Calculated properties

crystal  symmetry  case  theory  remark  result
Sn2GeSi3N8  #6  ε_biax = +3.6% in the (001) plane  PBEsol  -  energy relative to the unstrained structure 23.62 meV per atom; mean in-plane normal stress in the tension-positive convention 8.433 GPa
Pb2SSe  #166  uniaxial strain ε = -1% along [1-100]  PBE  -  energy relative to the unstrained structure 0.516 meV per atom; tension-positive uniaxial stress -0.575 GPa
Pb2AlTaO6  #123  ε_biax = -0.5% in the (001) plane  PET-OMAD-S+D3(BJ) (machine-learned potential)  -  energy relative to the unstrained structure 0.751 meV per atom; mean in-plane normal stress in the tension-positive convention -2.020 GPa
YSc2In2N5  #160  ε_biax = +0.8% in the (0001) plane  PET-OMat-S (machine-learned potential)  -  energy relative to the unstrained structure 1.928 meV per atom; mean in-plane normal stress in the tension-positive convention 2.988 GPa
Cd4ZnSeS4  #8  uniaxial strain ε = -2.4% along [010]  SevenNet-l3i5 (machine-learned potential)  -  energy relative to the unstrained structure 2.154 meV per atom; tension-positive uniaxial stress -1.122 GPa
Sn2Mo2N5F5  #6  under +1.5% shear between [001] and [010]  PBEsol  doubtful: the cells may differ in a second way, such as a distortion that only some of them made, so their differences needn't come from the stated change  energy relative to the unstrained structure -19.99 meV per atom; shear stress component 0.275 GPa
sinoite (Si2N2O)  -  +2% [100] uniaxial strain, lateral dimensions fixed  LDA  -  energy relative to the unstrained structure 4.378 meV per atom; tension-positive uniaxial stress 6.279 GPa
ZnAl2O4 spinel  Fd-3m  -2.4% uniaxial strain along [001], other dimensions held  PBE  -  energy relative to the unstrained structure 5.300 meV per atom; tension-positive uniaxial stress -6.854 GPa
H2CdO2  #164  ε_biax = -1.6% in the (0001) plane  PET-OMAD-S+D3(BJ) (machine-learned potential)  -  energy relative to the unstrained structure 2.133 meV per atom; mean in-plane normal stress in the tension-positive convention -2.326 GPa
Ga2S2Se  #44  ε_biax = +1.2% in the (100) plane  PBE  -  energy relative to the unstrained structure 0.916 meV per atom; mean in-plane normal stress in the tension-positive convention 0.731 GPa
SnSb2Te4  -  sheet, +3% biaxial strain in its plane  PBEsol  -  energy relative to the unstrained structure 12.55 meV per atom; average in-plane stress (tensile positive) 2.792 N/m
t-Se  -  ε_biax = -2% in the (0001) plane  r2SCAN+D3(BJ)  -  energy relative to the unstrained structure 2.659 meV per atom; mean in-plane normal stress in the tension-positive convention -0.479 GPa